r2SCAN meta-GGA run on MoIrGa (space group I4mm) finished: lightness in the CIE L*a*b* color space = 79, a* = 3, yellowness (b*) = -1, chroma C* = 3
r2SCAN meta-GGA run on Hf2Ni2Sb (space group P4/mbm) finished: lightness in the CIE L*a*b* color space = 78, a* = 1, yellowness (b*) = 6, chroma C* = 6
r2SCAN meta-GGA run on Bi2Mg8Sn (space group C2/m) finished: lightness in the CIE L*a*b* color space = 86, a* = 0.00, yellowness (b*) = -2, chroma C* = 2
r2SCAN+rVV10 run on PdAuBi4 (space group I4/mcm) finished: lightness in the CIE L*a*b* color space = 84, a* = 1, yellowness (b*) = 1, chroma C* = 1
r2SCAN meta-GGA run on AsMo2S2 (space group P2_1/m) finished: lightness in the CIE L*a*b* color space = 71, a* = -2, yellowness (b*) = -3, chroma C* = 3
r2SCAN meta-GGA run on Ag5Ba6Pd (space group Cmmm) finished: lightness in the CIE L*a*b* color space = 71, a* = -4, yellowness (b*) = -7, chroma C* = 8
r2SCAN meta-GGA run on Mo5Nb5W2 (space group C2/m) finished: lightness in the CIE L*a*b* color space = 81, a* = 2, yellowness (b*) = -2, chroma C* = 2
r2SCAN meta-GGA run on Co2CrGe (space group P4/mmm) finished: lightness in the CIE L*a*b* color space = 76, a* = -1, yellowness (b*) = -3, chroma C* = 3
r2SCAN meta-GGA run on Cu4Ga4La3 (space group Immm) finished: lightness in the CIE L*a*b* color space = 74, a* = 3, yellowness (b*) = 4, chroma C* = 4
r2SCAN meta-GGA run on InMg2Rh4Sc (space group P4/mmm) finished: lightness in the CIE L*a*b* color space = 79, a* = -2, yellowness (b*) = 6, chroma C* = 7
r2SCAN meta-GGA run on AgCa2Rh (space group Fm-3m) finished: lightness in the CIE L*a*b* color space = 85, a* = -4, yellowness (b*) = 4, chroma C* = 6
r2SCAN meta-GGA run on Ir4Sc5Sn (space group P4/mmm) finished: lightness in the CIE L*a*b* color space = 78, a* = 2, yellowness (b*) = 14, chroma C* = 14